{"formula": "Si–C bond oxidation by H2O2 in aqueous solution for the Si(OH)2F-CH3 cluster model of low-k organosilicate glass", "case": "3 further explicit waters, etchant at 1 mol/L, multistep oxidation", "xc": "ωB97M-V/SMD//B3LYP-D4", "remark": "this method missed its lab check; probably too high, as this functional overestimates saddles with a long O-O bond", "ΔE(TS2) relative to separated reactants, C-O formation with Si-C and O-O cleavage [kJ/mol]": 101.7}
{"formula": "bare β-Si3N4(0001)", "case": "surface Si atom (bonded to 3 N, and to N of the adsorbate; 0.2 Å below the adsorbate-free surface's top heavy atom; Si-N 1.63 to 1.79 Å, Si-adsorbate N 1.86 Å) beside intact adsorbed SiH2(NEt2)2, coverage 0.67 per nm²", "xc": "r²SCAN on r²SCAN+rVV10 geometries", "remark": "the surface is metastable, as it has a lower form; partly dissociated, with a bond stretched by over 18%; at best metastable, as a reacted form is lower", "Q_Bader of Si (ground state) [e]": 3.03, "QTAIM charge of Si in the presence of the core hole, including the hole's charge [e]": 2.91}
{"formula": "bare TiN(100) surface", "case": "one impact of a neutral 50 eV Ar atom, incident along the normal, on a line that passes 0.63 Å from N at the top and 1.49 Å from Ti 0.2 Å below the top, slab at 0 K, at the moment of the greatest force on the projectile", "xc": "RPBE on r²SCAN geometries", "remark": "not checked against measurements; one trajectory, not a mean", "P.E. w.r.t. the resting slab and a non-interacting projectile [eV]": 23.28}
{"formula": "monoclinic zirconium oxide", "case": "Pt-for-Zr substitution, charge -1, spin 1/2, about C1 symmetry, nucleus: O with 1 Pt at 2.12 Å and 3 Zr at 2.16 to 2.31 Å, 2.12 Å from the atom with the most spin", "xc": "hybrid DFT (HSE06)", "remark": "this charge is never the stable one", "¹⁷O A_iso [MHz]": -7.83, "uniaxial hyperfine constant b of the oxygen-17 nucleus (A∥ = a + 2b) [MHz]": -2.41, "nuclear quadrupole coupling constant of ¹⁷O [MHz]": -4.02, "electric field gradient asymmetry parameter": 0.15, "N↑ − N↓ in the atom's Voronoi cell [electrons]": 0.011, "atomic s spin population ρ_s (PAW sphere) [electrons]": 0.001}